First-principles data

1. bixbyite diindium trioxide, Mg_In, C2-symmetric In site, charge +1, no free-carrier scattering, 1e20 defects/cm³: HSE06 (partly with r²SCAN force constants) + T-matrix and Boltzmann transport (remark: the same calculation in r2SCAN missed its lab check on dopants that give free carriers; the defect's scattering is probably a little low) phonon thermal conductivity at 300 K with defect-induced force-constant changes but no mass difference 11.3 W/mK
2. a-InGaZnO (In:Ga:Zn = 1:2:1), O atom (bonded to 1 In, 2 Ga and 1 Zn at 1.91 to 2.24 Å), defect-free, quenched sample 3: HSE06 on r²SCAN geometries (remark: such values missed their lab check; a learned potential made the glass) ¹⁷O quadrupolar coupling constant C_Q -2.95 MHz
3. an adatom of K on free-standing monolayer h-BN: rev-vdW-DF2 (remark: not checked against measurements) neutral-state formation energy with body-centred cubic potassium as the reference phase 0.63 eV
4. surface reaction CH3(a) → CH2(a) + H(a) on Rh(111) with CH3 preadsorbed at 7.9 nm⁻², 1.01 nm² cell: harmonic transition-state theory on optB88-vdW//rev-vdW-DF2 (remark: the same calculation in rev-vdW-DF2 missed its lab check on clean surfaces' barriers; the layer rearranges into a higher form than its reference, and a lower one may exist; the search may have missed a lower arrangement of the layer) log₁₀ of the forward rate constant kf (s⁻¹) at 200 °C 8.4, log₁₀ of the forward rate constant kf (s⁻¹) at 300 °C 9.2, log₁₀ of the forward rate constant kf (s⁻¹) at 400 °C 9.8, common logarithm of the rate constant of the back reaction in s⁻¹ per site, at 300 °C and unit coverages 10.6
5. gaseous FeO(OH)⁺, quintet, cation of: hydroxooxoiron: ωB97X-D3(BJ) stockholder (Hirshfeld) charge on Fe 1.03 e, Hirshfeld atomic charge of the terminal O on the Fe centre -0.10 e, q_Hirshfeld(OH) 0.07 e, net Hirshfeld spin population at the Fe site 3.17, spin population (Hirshfeld) of the terminal oxygen attached to the central iron 0.57, Hirshfeld fragment spin population ρ_spin of the hydroxo ligand 0.26
6. single Ir adatom on 1.5% biaxially tensile-strained Ta(110): r²SCAN+rVV10 (remark: this method missed its lab check on metal adatoms) adatom binding energy relative to the free atom (negative = bound) -8.441 eV
7. chlorine-modified α-quartz SiO2(0001), obtained from the bare siloxane-terminated surface by replacing 7.0 O/nm² with 2 Cl apiece, reaction O(surface) + 2 HCl(g) → 2 Cl(surface) + H2O(g), 1.44 nm² cell: RPA@PBEsol//r²SCAN+rVV10 (remark: not checked against measurements; a rebuilt layer, which a real surface needn't reach) mean ΔE_rxn from zero up to this coverage 0.26 eV
8. gas-phase reaction MoOF4 + Si(NH2)(OSiH3)3 → MoO(NHSi(OSiH3)3)F3 + HF, second reactant: a molecular model of an amino group on oxide; surface modeled: silicon oxynitride: transition-state theory with Eckart tunneling on PBE0-D3(BJ)//ωB97X-D3(BJ) (remark: not checked against measurements) common logarithm of the high-pressure limiting rate coefficient in cm³ molecule⁻¹ s⁻¹ at 100 °C -18.6, common logarithm of the high-pressure limiting rate coefficient in cm³ molecule⁻¹ s⁻¹ at 200 °C -18.1, common logarithm of the high-pressure limiting rate coefficient in cm³ molecule⁻¹ s⁻¹ at 300 °C -17.7, common logarithm of the high-pressure limiting rate coefficient in cm³ molecule⁻¹ s⁻¹ at 400 °C -17.4